PBEsol+DMFT gives a neutral In vacancy in MnAu7In2Sb2 in I4/mmm (24-atom cell) (remark: not the ground state) a largest paramagnetic-state d-shell local moment at long times of 4.094 μB and a maximum equal-time d-shell moment of 4.165 μB.